Computed values

Ba3HgAl2O5Te (space group P213) by r²SCAN => density 5.91 g/cm³, cohesive energy 5.18 eV/atom
CsMnO2 (space group I-42d) by r2SCAN+U => density 4.83 g/cm³, energy above competing phases 120 meV/atom, states at Fermi level 0.32 per eV per atom
ScSbTe2I2 (space group No. 12) by r2SCAN+D4 => density 5.03 g/cm³, energy above competing phases 42 meV/atom
BaCa2MgCd5AsP5 (space group Cm) by r²SCAN => density 4.82 g/cm³, energy above competing phases 28 meV/atom, cohesive energy 3.00 eV/atom
β-chromium(III) phosphate (space group No. 63) by r2SCAN+U => density 3.93 g/cm³, energy above competing phases -36 meV/atom
Pd2Au3 (space group C2/c) by r²SCAN => density 16.25 g/cm³, cohesive energy 3.80 eV/atom, states at Fermi level 0.291 per eV per atom
BaB3C12N3H (space group No. 174) by r²SCAN => density 2.98 g/cm³, energy above competing phases 1 meV/atom, cohesive energy 6.92 eV/atom, states at Fermi level 0.10 per eV per atom
KNaTaWO6 (space group No. 166) by r²SCAN => density 7.13 g/cm³, energy above competing phases 20 meV/atom, cohesive energy 6.09 eV/atom, states at Fermi level 0.16 per eV per atom